Computed values

[DFT-HSE06] MnRu2Sn in Fm-3m (remark: not the ground state): calculated bandgap = 0.0 eV
[DFT-HSE06] BaSr3AsSe2I in Pm, #6: calculated bandgap = 1.2 eV
[vdW-DF3-opt2] Au2HgSnSeTe3 in Cm, #8: formation enthalpy = 0.0 eV/atom
[DFT-HSE06] Mg3Zn2Se2Te3 in R3m, #160: calculated bandgap = 1.8 eV
[PET-OMat-S (machine-learned potential)] GaAl3N3As in Pm, #6, ε_[100] = +1.6%, uniaxial: mean atomic volume = 14 A^3/atom
[DFT-HSE06] BeCd3TeS3 in R3m, #160: calculated direct gap Eg,dir = 2.049 eV
[DFT-r2SCAN] Ga2AlN3 in Imm2, #44, +1% (001) biaxial strain: length of lattice vector a = 3.185 Å, unit-cell parameter b = 9.557 Å, unit-cell parameter c = 4.407 Å, volumetric mass density = 5.160 g cm⁻³, mean nearest-neighbour (NN) spacing = 1.913 Å, minimum first-shell coordination distance d_min of Al = 1.889 Å
[DFT-PBEsol] KNa2Sb in Fm-3m, #225, +0.8% (001) biaxial strain: volumetric mass density = 2.998 g cm⁻³, mean nearest-neighbour (NN) spacing = 3.339 Å, minimum first-shell coordination distance d_min of Na = 3.339 Å, longest center-to-vertex distance in the Na coordination polyhedron = 3.339 Å, lattice strain Δd/d0 of the (001) planes = -0.669 %
[PET-OMAD-S (machine-learned potential)] Cd2Mg2SeTe3 in R3m, #160 (remark: without LO-TO splitting): highest optical phonon frequency at Γ = 265 cm-1
[DFT-PBEsol] D019 Fe3Sn, ε = +1% along [1-100], all other strain components zero: lowest optical phonon frequency at Γ (imaginary shown as negative) = 106.7 cm-1
[PET-MAD-S 1.6 (machine-learned potential)] Al5As3Sb2 in Imm2, #44: Debye temperature ΘD from the average sound velocity = 333.3 K
[DFT-r2SCAN] Li7TaO6 in R3, #146, ε = +2.4% along [0001], all other strain components zero: lowest optical phonon frequency at Γ (imaginary shown as negative) = 185.5 cm-1, one-third of the trace of the high-frequency dielectric tensor = 3.231, long-wavelength index of refraction (isotropic average) = 1.798, optical anisotropy Δn (ne − no) = 0.054
[DFT-HSE06] BaBeSnO4 in Cm, #8: calculated direct gap Eg,dir = 4.505 eV
[DFT-HSE06] Ga in Cmcm, #63, at a pressure of 3 GPa (remark: doubtful: it relaxed to a cell whose proportions differ from the given one's by over 8%): density of states N(E) averaged over approximately EF ± 0.2 eV = 0.296 states/eV per atom, Fermi-surface average of vF = 15.10 10⁵ m/s
[DFT-PBEsol] Al3As2Sb in P3m1, #156, at a pressure of 1 GPa: lowest optical phonon frequency at Γ (imaginary shown as negative) = 34.22 cm-1, average κL at 300 K = 20.47 W/mK, lattice thermal conductivity perpendicular to the c axis at 300 K = 24.99 W/mK, Tr(κL)/3 at 300 K with zero isotopic mass variance = 20.59 W/mK
[DFT-r2SCAN] MgZn2O3 in I4/mmm, #139, +0.8% (001) biaxial strain: mean atomic volume = 10 A^3/atom
[DFT-PBEsol] In3GaAl2As6 in P3m1, #156: formation enthalpy = -0.3 eV/atom
[DFT-PBEsol] BeHg3S2Se2 in Fmm2: lowest optical phonon frequency at Γ (imaginary shown as negative) = 23.81 cm-1
[DFT-r2SCAN] In2Al2N3As in Cmm2, #35, at a pressure of 4.5 GPa: length of lattice vector a = 6.762 Å, unit-cell parameter b = 7.112 Å, unit-cell parameter c = 4.961 Å, volumetric mass density = 5.576 g cm⁻³, mean nearest-neighbour (NN) spacing = 2.036 Å, minimum first-shell coordination distance d_min of N = 1.899 Å
[rev-vdW-DF2] Ba2SrCa in Cmm2: density of states N(E) averaged over approximately EF ± 0.2 eV = 1.227 states/eV per atom
[r²SCAN+rVV10] T′-La2PdO4: formation enthalpy = -2.9 eV/atom
[DFT-r2SCAN] Y3TiRu4 in P4/mmm, #123: formation enthalpy = -0.4 eV/atom
[r²SCAN+SOC] BaSr3SiGe3 in Pmm2: formation enthalpy = -0.7 eV/atom
[DFT-r2SCAN] BaSr2Al2MoO9 in P-3m1, #164: formation enthalpy = -3.0 eV/atom